[r2SCAN] Ru substituting for Sc at the Σ5 (310)[001] symmetric tilt grain boundary in L1_2-Al3Sc, substituting for Sc 0.4 Å from the boundary plane, one solute atom per 1.06 nm² (remark: not checked against measurements; the solute relaxes over 1 Å off that site): segregation energy from a substitutional site in bulk Al3Sc (negative if bound) = -0.65 eV